Calculated properties

| Formula | Symmetry | System | Theory | Result |
|---|---|---|---|---|
| NaCrSe2 | R-3m | +3% biaxial strain in the (0001) plane, other dimensions held | r²SCAN | avg. NN distance rNN 2.711 Å; minimum first-shell coordination distance d_min of Se 2.607 Å; longest Se–neighbour distance in the first coordination sphere 2.607 Å |
| In2Al2P3As | Pm | on the lattice of In2Al2P3Sb | GGA-PBEsol | avg. NN distance rNN 2.481 Å; mean As-site bond distance (CN = 4) 2.571 Å |
| Sn3CO8 | P3m1 | on the lattice of Sn3SiO8 | GGA-PBE | avg. NN distance rNN 1.728 Å; mean C-site bond distance (CN = 4) 1.434 Å |
| Mn2Rh2SbIn3 | Pm | on the lattice of Mn2Rh2SbBi3 | GGA-PBE | avg. NN distance rNN 2.720 Å; mean In-site bond distance (CN = 6) 2.872 Å |
| Ba2InSbO6 | R-3 | using the Ba2BiSbO6 cell parameters | GGA-PBEsol | avg. NN distance rNN 2.236 Å; mean In-site bond distance (CN = 6) 2.242 Å |
| CrMnSi2 | P21 | +3% uniaxial deformation along [010], cell otherwise fixed | GGA-PBE | avg. NN distance rNN 2.328 Å; minimum first-shell coordination distance d_min of Mn 2.306 Å; longest Mn–neighbour distance in the first coordination sphere 2.869 Å |
| Ti3Hf2C2N3 | R3m | +2.4% equibiaxial strain in (0001), other strain components zero | GGA-PBE | avg. NN distance rNN 2.225 Å; minimum first-shell coordination distance d_min of Ti 2.183 Å; longest Ti–neighbour distance in the first coordination sphere 2.243 Å |
| ordered W0.5Mo0.5S2 | P-6m2 | +2% equibiaxial strain in (0001), other strain components zero | PBE+D3(BJ) | avg. NN distance rNN 2.418 Å; minimum first-shell coordination distance d_min of W 2.421 Å; longest W–neighbour distance in the first coordination sphere 2.421 Å |
| Ni3Cu3Sn2 | Pm | -3% uniaxial deformation along [001], cell otherwise fixed | GGA-PBE | avg. NN distance rNN 2.548 Å; minimum first-shell coordination distance d_min of Sn 2.623 Å; longest Sn–neighbour distance in the first coordination sphere 2.754 Å |
| WMoP2I2 | Pmc21 | -4.5% equibiaxial strain in (010), other strain components zero | r2SCAN+D3(BJ) | avg. NN distance rNN 2.518 Å; minimum first-shell coordination distance d_min of P 2.402 Å; longest P–neighbour distance in the first coordination sphere 2.814 Å |
| cadmium fluoride | - | freestanding sheet | GGA-PBEsol | avg. NN distance rNN 2.253 Å; thickness between the outermost atoms 1.990 Å; lattice parameter a 3.501 Å; mean F-site bond distance (CN = 3) 2.253 Å |
| Ga2GeSiO7 | Cm | using the In2GeSiO7 cell parameters | GGA-PBE | avg. NN distance rNN 1.776 Å; mean Ga-site bond distance (CN = 6) 2.192 Å |